Computed values

the reaction CH3OH* → CH3O* + H* on Ru(10-15) precovered with 1.8 (Cp) per nm², 1.69 nm² cell by harmonic transition-state theory on optB88-vdW//rev-vdW-DF2 (remark: the same calculation in rev-vdW-DF2 missed its lab check on clean surfaces' barriers; any barrier to entering the layer is left out) => log10 of the reactive sticking coefficient at 300 °C, neglecting site blocking by the layer -0.2
Si₂H₆* dissociation to 2 SiH₃* on the Mo(321) surface covered with 3.6 N(CH₃)₂ per nm², 1.11 nm² cell by harmonic transition-state theory on rev-vdW-DF2 (remark: this method missed its lab check on clean surfaces' barriers; the layer rearranges into a higher form than its reference, and a lower one may exist; getting through the layer probably has a higher barrier; only an estimate, as no saddle converged) => log10 of the reactive sticking coefficient at 300 °C, neglecting site blocking by the layer -1.3
reaction Ir(C2H4)2(Cp)* → Ir(C2H4)2* + (Cp)* on Ir(111) precovered with 1.2 (Cp) per nm², 1.61 nm² cell by harmonic transition-state theory on optB88-vdW//rev-vdW-DF2 (remark: the same calculation in rev-vdW-DF2 missed its lab check on clean surfaces' barriers; any barrier to entering the layer is left out; DFT didn't follow the whole path; may be too fast, as any rise to the separated fragments isn't counted) => log10 of the reactive sticking coefficient at 300 °C, neglecting site blocking by the layer -5.4
CH₃CH(CH₃)OH* → CH₃CH(CH₂)OH* + H* on Cp-precovered Rh(111) (1.9 Cp/nm²), 1.57 nm² cell by harmonic transition-state theory on RPBE//rev-vdW-DF2 (remark: any barrier to entering the layer is left out; may be too fast, as any rise to the separated fragments isn't counted) => log10 of the reactive sticking coefficient at 300 °C, neglecting site blocking by the layer -16.3